Task: estimate the PBEsol result for CuNiCl4 (copper nickel chloride) [#65] (using the CuFeCl4 cell parameters).
Answer: ⟨dNN⟩ 2.311 Å and mean distance between the nickel site and the 6 closest atoms 2.350 Å

Task: estimate the r2SCAN result for CoPt2NiSi4 (cobalt platinum nickel silicide) [#6] (using the CoPt2PdSi4 cell parameters).
Answer: ⟨dNN⟩ 2.347 Å and mean distance between the nickel site and the 10 closest atoms 2.585 Å

Q: What does r2SCAN give for MgTiInC [P-6m2] (on the lattice of MgZrInC)?
A: The ⟨dNN⟩ is 2.476 Å and the mean distance between the titanium site and the 3 closest atoms is 2.134 Å.

Task: estimate the PBEsol result for ordered Cd0.5Hg0.5S [#115] (shear strain of +4.5% between the [110] and [001] directions).
Answer: ⟨dNN⟩ 2.529 Å, smallest first-neighbour distance of cadmium 2.524 Å and maximum first-shell bond length around cadmium 2.533 Å